DFT results

- gaseous Cr(CO)6, name: hexacarbonylchromium: ωB97M-V//ωB97X-D3(BJ) (remark: not checked against measurements) adiabatic electron affinity E_ea 0.30 eV, vertical detachment energy of the anion 1.47 eV
- gaseous TiCp(NMe2), name: (cyclopentadienyl)(dimethylamido)titanium: r2SCAN-D4//ωB97X-D3(BJ) (remark: not checked against measurements; a ground state's spin is unsure; more diffuse functions might bind the anion more) adiabatic electron affinity E_ea 0.28 eV, vertical detachment energy of the anion 0.37 eV